Compound  Case  Functional  Remark  Unpaired electrons (charge +2)  Unpaired electrons (charge +1)  Unpaired electrons (charge 0)  Unpaired electrons (charge -1)
ecandrewsite (zinc metatitanate)  Ti-on-Zn antisite (Ti_Zn)  r²SCAN with HSE06 band edges  further charges may be stable  0.00  1  2  3